First-principles data

[HSE06 ΔSCF on r²SCAN+rVV10 geometries] bare m-HfO2(001) surface, N atom (in C3H10NSi; bonded to H and Si, and to 2 Hf of the surface) of reacted SiMe3(NHSiMe3) (split into C3H10NSi (on Hf) and C3H9Si (on O)), surface coverage 0.95 nm⁻² (remark: not checked against measurements; the surface is metastable, as it has a lower form; other products may be lower): N 1s XPS binding-energy shift relative to N bonded to H and 2 Si in SiMe3(NHSiMe3) vapour = -0.30 eV
[HSE06 ΔSCF on r²SCAN+rVV10 geometries] amorphous SiO2 with 4.1 OH groups/nm², N atom (in C11H24N3Zr; bonded to H, 2 C and Zr; donating an H bond to O) of reacted ZrCp(NMe2)3 (turned into C11H24N3Zr (with H from the slab, on O)), surface coverage 0.69 nm⁻² (remark: not checked against measurements; one small patch, and a learned potential made the glass; the surface is metastable, as it has a lower form; other products may be lower): N 1s BE shift relative to the average over 3 N atoms with 2 C and one Zr neighbor in free ZrCp(NMe2)3 molecules = 2.05 eV
[PBEsol ΔSCF on r²SCAN geometries] GaN, aluminum–germanium defect pair (AlGa–GeGa), charge +1, atom: N with 1 Ge at 1.89 Å, 1 Al at 1.94 Å and 2 Ga at 2.00 Å, 1.9 Å from the defect (remark: such values missed their lab check): N 1s BE shift vs. pristine crystal = 0.83 eV
[HSE06 ΔSCF on r²SCAN+rVV10 geometries] β-Si3N4(0001) slab terminated by 6.0 OH and 6.0 NH per square nanometer of surface, N atom (in C12H33N4Zr; bonded to H, 2 C and Zr; donating an H bond to O) of reacted Zr(NEtMe)4 (turned into C12H33N4Zr (with H from the slab, on O)), surface coverage 0.67 nm⁻² (remark: not checked against measurements; the surface is metastable, as it has a lower form; other products may be lower): N 1s CLS vs. N bonded to 2 C and Zr in gaseous tetrakis(ethylmethylamido)zirconium(IV) = 2.88 eV